DFT results

crystal, space group, experiment, functional, formation enthalpy [eV per atom]
InGa₅PSb₅, Pmm2, -, PBEsol, -0.11
Ca₂SrZr₃O₉, P4/mmm, -, PBE, -3.16
α-NaS, P-62m, "formation enthalpy -397 kJ/mol for Na2S2, or -1.029 eV/atom (298 K)", PET-OMat-S (machine-learned potential), -0.84
Fe₃Co₄Ni₂Si₃, P-3m1, -, PBE, -0.32
Ru3Ge2, P-6m2, -, PET-OMat-S (machine-learned potential), 0.09
Na₂MgSiO₄, C222₁, -, r2SCAN, -2.71
SnMoTe₄, P-6m2, -, rev-vdW-DF2, -0.07
Sc3MnO6, Cmc21, -, PBE+U, -3.38